First-principles data

At the r2SCAN+rVV10 level, cubic CsYAl4CTe6 (F-43m, cubic) shows a heat of formation of -0.72 eV per atom. According to DFT-r2SCAN, trigonal Hf2HgSnB3 (P-3m1, trigonal) has a heat of formation of -0.70 eV per atom. According to r2SCAN+rVV10, rhombohedral CsPd2Te3 (R-3m, rhombohedral) has a modulus of rigidity of 13 GPa and a Young's modulus of elasticity of 32 GPa. At the DFT-r2SCAN level, monoclinic Fe2Zn (C2/m, monoclinic) shows a D_calc of 7.90 g/cm^3, an E_coh per atom of 3.60 eV per atom and a total density of states (TDOS) at EF of 0.486 per eV per atom. According to DFT-r2SCAN, trigonal MgTiTa2N4 (P-3m1, trigonal) has a modulus of rigidity of 192 GPa and a Young's modulus of elasticity of 470 GPa. According to DFT-r2SCAN, tetragonal Ca3Cu2Al2O5S2 (I4/mmm, tetragonal) has a heat of formation of -2.52 eV per atom. According to r2SCAN+rVV10, Cs2LiAlAs2 (Pmmn) has a D_calc of 3.97 g/cm^3, a formation energy ΔEcp relative to the most competing phases of 155 meV per atom and an E_coh per atom of 2.82 eV per atom. According to DFT-r2SCAN, hexagonal Hf3NbC4 (P6_3/mmc, hexagonal) has a heat of formation of -0.93 eV per atom. At the DFT-r2SCAN level, orthorhombic copper(II) metavanadate (CuV2O6) (Pbcn, orthorhombic) shows a total magnetic moment per atom of 0.00 μ_B/atom. According to r2SCAN+rVV10, cubic potassium bismuth disulfide (KBiS2) (Fd-3m, cubic) has a D_calc of 4.89 g/cm^3, a formation energy ΔEcp relative to the most competing phases of 19 meV per atom and an E_coh per atom of 3.34 eV per atom. At the DFT-r2SCAN level, Mg2Sn5Te8 (R-3m) shows a heat of formation of -0.40 eV per atom. According to DFT-r2SCAN, the (113) surface of KC2PO4N4H6 (Fdd2) has a specific surface energy of 0.27 J/m². At the r2SCAN+rVV10 level, the hexagonal Ni2Nb9S6(10-10) surface (P-62m, hexagonal) (NM calculation) shows a specific surface energy of 1.36 J/m². At the DFT-r2SCAN level, the tetragonal Ba12Zn12ZrSnS28(110) surface (I4/m, tetragonal) shows a specific surface energy of 0.57 J/m². According to r2SCAN+rVV10, CsNaTh5Sb6 (R3m) has a heat of formation of -0.94 eV per atom. According to DFT-r2SCAN, rhombohedral Zr3Pb2N2 (R-3m, rhombohedral) has a D_calc of 8.94 g/cm^3, a formation energy ΔEcp relative to the most competing phases of 94 meV per atom, an E_coh per atom of 5.73 eV per atom and a total density of states (TDOS) at EF of 0.61 per eV per atom. At the HSEsol level, monoclinic Tl2Ag7Zn16Al7Te32 (Cm, monoclinic) shows a heat of formation of -0.48 eV per atom. At the DFT-HSE06 level, orthorhombic TlAuS2 (Cmcm, orthorhombic) shows a heat of formation of -0.17 eV per atom. At the DFT-HSE06 level, RuBe2H6 (R-3) shows a calculated smallest direct band-gap energy Eg,dir of 4.76 eV and a calculated band gap in the presence of spin-orbit coupling of 4.27 eV. At the r2SCAN+rVV10 level, the cubic Ga4BiAs3(111) surface (P-43m, cubic) shows a specific surface energy of 0.83 J/m². At the r2SCAN+rVV10 level, rhombohedral PbHgS2 (R-3m, rhombohedral) shows a calculated smallest direct band-gap energy Eg,dir of 1.12 eV. At the HSE06+D3 level, rhombohedral K4ZnAs2 (R-3m, rhombohedral) shows a total magnetic moment per atom of 0.00 μ_B/atom. At the DFT-r2SCAN level, the trigonal Co8Ga7Ge5(0001) surface (P3m1, trigonal) shows an adsorption energy E_ads of C at the r2SCAN level of 3.20 eV, a CH3 adsorption energy (r2SCAN) of 0.50 eV and a r²SCAN adsorption energy difference ΔE_C − ΔE_CH3 of 2.70 eV. According to DFT-r2SCAN, triclinic KHf4Ta2N9 (P-1, triclinic) has a D_calc of 8.24 g/cm^3 and an E_coh per atom of 6.87 eV per atom.